DFT results

Crystal  Symmetry  System  Theory  Remark  ΔEf [eV/atom]
Cs3HBr2  P-6m2  -  LDA  -  -1.57
monoclinic Zr3Nb3CN5  Cm, #8  -  PBEsol  -  -1.45
TaWCo6  P-6m2  -  r²SCAN  doubtful: it includes the strain energy of another functional's geometry  -0.01
tetragonal Ga2SbBi  P4mm, #99  -  LDA  -  0.06
orthorhombic GeSi4C  Imm2, #44  -  PBE  doubtful: it includes the strain energy of another functional's geometry  0.28
orthorhombic Y3Ga8  Immm, #71  -  PBEsol  -  -0.59
tetragonal K5PH2  P4/mmm, #123  -  PET-OMat-S+D3(BJ) (machine-learned potential)  -  -0.18
rhombohedral Cr2CO  R-3m, #166  -  PBE  not the ground state; doubtful: it includes the strain energy of another functional's geometry  -0.53
orthorhombic GaAlAsSb  Pmm2, #25  -  PBEsol  -  -0.21
Hf3SnO8  P2/m  -  LAK  doubtful: it includes the strain energy of another functional's geometry  -3.45
monoclinic Sc3Ga2Al3N8  Pm, #6  -  MACE-MPA-0 (machine-learned potential)  -  -1.25
orthorhombic ZrGe2SiO8  Amm2, #38  -  PBE  -  -2.14
Ta2Nb3VN6  P3m1  P3m1 order with 0% unlike pairs  PET-OMat-S (machine-learned potential)  -  -1.14
orthorhombic Sn3Sb  Pmmm, #47  -  PBEsol  -  0.00
rhombohedral PbCdSSe  R3m, #160  -  SevenNet-l3i5 (machine-learned potential)  -  -0.52
orthorhombic Cu6GaSn  Pmm2, #25  -  r²SCAN+D3(BJ)  doubtful: it includes the strain energy of another functional's geometry  -0.04